Computed values

Task: estimate the PET-OMAD-S (machine-learned potential) result for an ultrathin sheet of Pd$_{2}$TeSe$_{3}$.
Answer: ΔE$_{f}$ -0.20 eV per atom

Task: estimate the PET-OMat-S (machine-learned potential) result for Ti$_{4}$TaSiGe$_{6}$ (P2).
Answer: ΔE$_{f}$ -0.36 eV per atom

Q: What does SevenNet-l3i5 (machine-learned potential) give for Lu$_{3}$AlO$_{6}$ (R$\bar{3}$)?
A: The ΔE$_{f}$ is -3.52 eV per atom.

Task: estimate the rev-vdW-DF2 result for an ultrathin sheet of In$_{3}$Se$_{2}$S (Cm) (1L nanosheet).
Answer: ΔE$_{f}$ -0.46 eV per atom

Task: estimate the LDA result for Ge$_{4}$SSe$_{3}$ (Pm) (remark: doubtful: it includes the strain energy of another functional's geometry).
Answer: ΔE$_{f}$ -0.21 eV per atom

Experimentally, InN (wurtzite, P63mc) has a formation enthalpy of -21 kJ/mol (298 K).
Task: estimate the PET-OMAD-S (machine-learned potential) result for B1 indium(III) nitride.
Answer: ΔE$_{f}$ 0.15 eV per atom

Q: What does PET-OMat-S (machine-learned potential) give for CuAgTl$_{2}$Sn$_{4}$P$_{8}$ (C2)?
A: The ΔE$_{f}$ is 0.01 eV per atom.

Q: What does LDA give for Si$_{4}$GeC$_{3}$ (P$\bar{4}$3m)?
A: The ΔE$_{f}$ is 0.21 eV per atom.

Q: What does GGA-PBEsol give for Pb$_{4}$Sn$_{4}$S$_{4}$TeSe$_{3}$ (R3m)?
A: The ΔE$_{f}$ is -0.46 eV per atom.

Q: What does r²SCAN give for SnW$_{3}$O$_{8}$ (Immm)?
A: The ΔE$_{f}$ is -1.88 eV per atom.

Q: What does r²SCAN give for Ti$_{3}$Ni$_{3}$Cd$_{2}$Si (Amm2)?
A: The ΔE$_{f}$ is -0.32 eV per atom.

Q: What does LDA give for Tl$_{2}$BiSbSe$_{4}$ (C2/m) (remark: doubtful: it includes the strain energy of another functional's geometry)?
A: The ΔE$_{f}$ is -0.35 eV per atom.

Task: estimate the SevenNet-0 (machine-learned potential) result for Ti$_{4}$Fe$_{5}$CoGa$_{2}$ (Amm2).
Answer: ΔE$_{f}$ -0.44 eV per atom

Q: What does GGA-PBE give for HfZrC2 (R-3m) (remark: doubtful: it includes the strain energy of another functional's geometry)?
A: The ΔE$_{f}$ is -1.00 eV per atom.

Task: estimate the r2SCAN+SOC result for an ultrathin sheet of NbSnS$_{3}$Se (Cm) (1L nanosheet) (remark: doubtful: it includes the strain energy of another functional's geometry).
Answer: ΔE$_{f}$ -0.75 eV per atom

Task: estimate the GGA-PBE result for Al$_{2}$B$_{4}$P$_{3}$N$_{3}$ (C2) (remark: doubtful: it includes the strain energy of another functional's geometry).
Answer: ΔE$_{f}$ -0.23 eV per atom